DFT results

At the PBEsol level, Ba2ScAuO6 in Fm-3m shows a volume of 13 Å³/atom.
At the r2SCAN0 level, Ba2Ca2As2O in I4/mmm shows a volume of 27 Å³/atom.